1. Ga4P3As (space group Amm2), neutral P vacancy (site 2 of 2), 32-atom cell: PBE (remark: doubtful: the moment doesn't fit the electron count, so bands are partly filled on this k-mesh) total spin moment ms of the cell 0.881 μB, maximum local spin moment 0.068 μB
2. In3GaTe2Se2 (space group P3m1), neutral In-on-Te antisite (next to 3 In), 32-atom cell: PBE+D3(BJ) (remark: doubtful) total spin moment ms of the cell 0.319 μB, maximum local spin moment 0.025 μB
3. chromium silicon telluride (space group #148), silver at the chromium position (Ag_Cr), sublattice concentration 1/6: rev-vdW-DF2 (remark: doubtful: the moment doesn't fit the electron count, so bands are partly filled on this k-mesh) total spin moment ms of the cell 14.8 μB, maximum local spin moment 3.037 μB
4. In2GaAl3P6 (space group #8), neutral vacant aluminum site (Vac_Al) (site 1 of 2), periodic cell with 36 atoms: PBEsol (remark: doubtful: the moment doesn't fit the electron count, so bands are partly filled on this k-mesh) total spin moment ms of the cell 1.111 μB, maximum local spin moment 0.482 μB
5. ordered Sn0.2Si0.8C (space group #160), neutral carbon self-interstitial (C_i), periodic cell with 30 atoms: vdW-DF2 total spin moment ms of the cell 2 μB, maximum local spin moment 0.718 μB
6. ordered MoS0.25Te1.75 (space group #156), chlorine at the tellurium position (Cl_Te) (site 1 of 7), 4.76% Cl-doped: rev-vdW-DF2 (remark: doubtful) total spin moment ms of the cell 0.099 μB, maximum local spin moment 0.032 μB
7. ordered Cs0.5K0.5H (space group #166), barium at the cesium position (Ba_Cs), sublattice concentration 1/7: PBE+D3(BJ) (remark: doubtful: the k-mesh, or the interpolation on it, may be too coarse) total spin moment ms of the cell 0.273 μB, maximum local spin moment 0.015 μB
8. GeBi2Sb2Te7 (space group #156), hafnium at the antimony position (Hf_Sb) (site 1 of 2), sublattice concentration 1/6: LDA (remark: doubtful) total spin moment ms of the cell 0.001 μB, maximum local spin moment 0.000 μB
9. ZnCd2Hg3S3Te3 (space group #8), neutral tellurium-on-mercury antisite defect (Te_Hg) (site 1 of 2), periodic cell with 36 atoms: r²SCAN total spin moment ms of the cell 0.000 μB, maximum local spin moment 0.000 μB
10. Cd5ZnO6 (space group #164), neutral vacant cadmium site (Vac_Cd) (site 1 of 3), periodic cell with 36 atoms: PBE (remark: doubtful: the moment doesn't fit the electron count, so bands are partly filled on this k-mesh) total spin moment ms of the cell 1.665 μB, maximum local spin moment 0.171 μB
11. Mo4S2Se5Te (space group P3m1), Cl substituting for Se (site 4 of 5), 20% Cl: LDA (remark: doubtful) total spin moment ms of the cell 0.086 μB, maximum local spin moment 0.065 μB
12. silicon clathrate VIII, neutral monovacancy (Vac_Si) (site 3 of 4), periodic cell with 46 atoms: PBE (remark: doubtful) total spin moment ms of the cell 0.215 μB, maximum local spin moment 0.016 μB
13. Cd3Hg3S2Se4 (space group #156), antimony at the selenium position (Sb_Se) (site 2 of 4), 25% Sb-doped: LDA (remark: doubtful) total spin moment ms of the cell 0.041 μB, maximum local spin moment 0.031 μB
14. Al4PN3 (space group #215), neutral aluminum self-interstitial (Al_i), periodic cell with 32 atoms: PBEsol (remark: doubtful) total spin moment ms of the cell 0.184 μB, maximum local spin moment 0.013 μB
15. WMoSe2Te2 (space group P3m1), P substituting for Se (next to 3 W), 12.5% P: rev-vdW-DF2 (remark: doubtful: the moment doesn't fit the electron count, so bands are partly filled on this k-mesh) total spin moment ms of the cell 0.556 μB, maximum local spin moment 0.070 μB
16. rubidium tetrachloroplatinate (space group #123), bismuth at the platinum position (Bi_Pt), sublattice concentration 1/4: r²SCAN total spin moment ms of the cell 0.999 μB, maximum local spin moment 0.404 μB